Simulation summary

1. lone tungsten adatom on a pseudomorphic Au monolayer film on Ru(0001): RPBE (remark: the same calculation in r2SCAN+rVV10 missed its lab check on metal adatoms; a lower site may have been missed; the adatom is metastable, as it's lower once it enters or rearranges the surface; functionals disagree on its spin; the added element's arrangement is assumed) adsorption energy referenced to the isolated gas-phase atom (negative if bound) -2.749 eV
2. Mo_1 on Cu(110): r2SCAN+rVV10 (remark: this method missed its lab check on metal adatoms; the adatom is metastable, as it's lower once it enters or rearranges the surface; functionals disagree on its spin) adsorption energy referenced to the isolated gas-phase atom (negative if bound) -3.061 eV